r2SCAN meta-GGA predicts that orthorhombic MgB<sub>2</sub>C<sub>2</sub> (Pnnm, No. 58) has a computed band gap of 1.6 eV. HSE06 hybrid DFT gives SrGeF6 (R-3) a computed band gap of 8.7 eV. GGA-PBEsol gives AlBN2 (R3m) (at 15 GPa) (remark: without LO-TO splitting) a highest Γ-point phonon frequency of 1203 cm⁻¹. GGA-PBEsol gives hexagonal Al-Zn-Sn compound AlZnSn (P6<sub>3</sub>mc, No. 186) a volume per atom of 21 Å3/atom. r2SCAN meta-GGA predicts that wurtzite SiGe (P6<sub>3</sub>mc, No. 186) has a volume per atom of 21 Å3/atom. GGA-PBEsol gives monoclinic CdHg<sub>2</sub>ZnTe<sub>3</sub>S (Pm, No. 6) a G<sub>VRH</sub> of 15.33 GPa, a Young's modulus E in the Hill approximation of 41.37 GPa, a frequency of the highest optical mode at Γ in the computed cell of 258.1 cm⁻¹, a formation energy referenced to the Amm2 phases of CdHg<sub>2</sub>ZnTe<sub>4</sub> and CdHg<sub>2</sub>ZnS<sub>4</sub> of 30.05 meV/atom, a ν<sub>H</sub> of 0.349 and a v<sub>L</sub> (polycrystal) of 3.114 km/s. GGA-PBEsol predicts that hexagonal Mg<sub>4</sub>PtZnGe<sub>2</sub> (magnesium platinum zinc germanide) (P-6m2, No. 187) has an enthalpy of formation of -0.3 eV per atom. PBEsol+D4 gives monoclinic AlBr<sub>2</sub> (aluminum bromide) (C2/m, No. 12) (remark: doubtful: it relaxed to a cell whose proportions differ from the given one's by over 8%) a volume per atom of 30 Å3/atom.